First-principles data

formula	symmetry	case	theory	remark	average electron effective mass [m₀]
KYHfTiO6	F-43m	on the lattice of KLaHfTiO6	PBEsol	-	0.51
Cd2Zn4S5Te	P3, #143	at the lattice parameters of Mg2Zn4S5Te	PBEsol	-	0.15
SbOBr	P4/nmm, #129	-	vdW-DF-cx	doubtful: it relaxed to a cell whose proportions differ from the given one's by over 8%	0.40
BaKBiTe3	P21/m, #11	-	r2SCAN	-	0.33